First-principles data

Crystal, Symmetry, Method, Result
Rh4Sn3As, Pm, DFT-r2SCAN, plasma frequency 3.97 eV; rms Fermi velocity 4.67 ×10⁵ m/s; resistivity times mean free path 16.3 ×10⁻¹⁶ Ω m²; lowest plasma frequency 2.29 eV; highest plasma frequency 5.33 eV; resistivity times mean free path along best axis 10.2 ×10⁻¹⁶ Ω m²
Zr4GaC2Bi, P-6m2, DFT-r2SCAN, plasma frequency 4.09 eV; rms Fermi velocity 6.35 ×10⁵ m/s; resistivity times mean free path 19.3 ×10⁻¹⁶ Ω m²; lowest plasma frequency 1.73 eV; highest plasma frequency 4.86 eV; resistivity times mean free path along best axis 13.9 ×10⁻¹⁶ Ω m²
ScNiPdIn, F-43m, DFT-r2SCAN, plasma frequency 5.65 eV; rms Fermi velocity 6.13 ×10⁵ m/s; resistivity times mean free path 9.57 ×10⁻¹⁶ Ω m²
Ca2NiPdN, P4/mmm, DFT-r2SCAN, plasma frequency 3.35 eV; rms Fermi velocity 4.68 ×10⁵ m/s; resistivity times mean free path 20.9 ×10⁻¹⁶ Ω m²; lowest plasma frequency 1.29 eV; highest plasma frequency 5.51 eV; resistivity times mean free path along best axis 7.79 ×10⁻¹⁶ Ω m²